Simulation summary

GGA-PBE run on Be₄CoRe (F-43m, #216) finished: V/N = 9.2 Å3/atom
r²SCAN run on Co₂Mg₃Lu₂ (Cmmm, #65) finished: V/N = 21.1 Å3/atom
r²SCAN run on Al₇Os₉ (Pm-3m, #221) finished: V/N = 13.6 Å3/atom
GGA-PBE run on MnMg₂LiTe₄ (I-42m, #121) finished: V/N = 32.5 Å3/atom
r²SCAN run on Zr₂PbO₆ (P2₁/c, #14) finished: V/N = 12.7 Å3/atom
GGA-PBE run on NiBe2B2 (Pnnm) finished: V/N = 8.2 Å3/atom
r2SCANh run on NbLi₂KO₄ (P3₁21, #152) finished: V/N = 13.4 Å3/atom
GGA-PBEsol run on AgTl₂BSe₄ (P-1, #2) finished: V/N = 24.1 Å3/atom